First-principles data

Sr2SnO4 (P42/ncm), +3.6% isotropic strain within the (001) plane | MS2 | mean electron effective mass 0.40 m_e
PbCdSe2 (P3m1) | GLLB-SC | mean electron effective mass 0.40 m_e
Na2ZnSnSe4 (I-42m), external pressure of 2 GPa | LMBJ | mean electron effective mass 0.57 m_e
La3CuSiS7 (P63) | DFT-PBEsol | mean electron effective mass 0.80 m_e
Ca4BiS2Cl (I4/mmm) | OFR2 (remark: doubtful) | mean electron effective mass 0.42 m_e
SrHOF (P63mc) | DFT-HSE06 | mean electron effective mass 0.50 m_e
Cs2N3I (P4/mbm) | TASK | mean electron effective mass 0.99 m_e
Cd2GeSe4 (I-42m) | GLLB-SC | mean electron effective mass 0.19 m_e
KHBr2 (R-3m) | BEEF-vdW | mean electron effective mass 0.44 m_e
TiPtO4 (C2/m) | r2SCAN+D3(BJ) (remark: doubtful) | mean electron effective mass 2.29 m_e
C6Br6 (P21/c), (100) in-plane biaxial strain of +1.5%, no out-of-plane cell relaxation | r2SCAN+D3(BJ) | mean electron effective mass 0.62 m_e
C10H34N4Na2O22P4 (P-1) | HSE06+D3 (remark: doubtful: the cell isn't fully relaxed) | mean electron effective mass 4.61 m_e
C14H14Cl2ZnN2O (P-1), cell parameters taken from C14H14Cl2HgN2O | DFT (LDA) (remark: doubtful) | mean electron effective mass 6.86 m_e
Ge4Se3Te, 2D sheet | HSEsol | mean electron effective mass 0.16 m_e
AgSbS16F6 (C2/c), at 1.5 GPa | DFT (LDA) | mean electron effective mass 3.15 m_e
PF3 (P63), external pressure of 1 GPa | rev-vdW-DF2 (remark: doubtful) | mean electron effective mass 2.06 m_e